DFT results

InAlO3 (space group Pnma)
functional: a search for surface states (r²SCAN)
calculated surface electronic gap from a semilocal exchange-correlation functional: 3.41 eV

α-Mg₂GeO₄
functional: a search for surface states (r²SCAN)
calculated surface electronic gap from a semilocal exchange-correlation functional: 4.22 eV

Sr₂(AsO₄)Cl (space group P2₁/c, monoclinic)
functional: a search for surface states (r²SCAN)
remark: may differ on a face or cut of like energy
calculated surface electronic gap from a semilocal exchange-correlation functional: 4.58 eV

BeSi4O9 (space group Ccc2)
functional: a search for surface states (r²SCAN)
calculated surface electronic gap from a semilocal exchange-correlation functional: 5.90 eV

Be₂SeS (space group R3m, rhombohedral)
functional: a search for surface states (r²SCAN)
remark: may differ on a face or cut of like energy
calculated surface electronic gap from a semilocal exchange-correlation functional: 2.80 eV

Si₂O₃Cl₂ (space group R3̄, rhombohedral)
functional: a search for surface states (r²SCAN+rVV10)
remark: a learned potential puts a cut that couldn't be used 0.31 J/m² lower
calculated surface electronic gap from a semilocal exchange-correlation functional: 2.36 eV

Be₂GaPN₄ (space group I4̄2m, tetragonal)
functional: a search for surface states (r²SCAN)
calculated surface electronic gap from a semilocal exchange-correlation functional: 2.21 eV

CdZnBe2Te4 (space group Pc)
functional: a search for surface states (r²SCAN+rVV10)
remark: may differ on a face or cut of like energy
calculated surface electronic gap from a semilocal exchange-correlation functional: 2.27 eV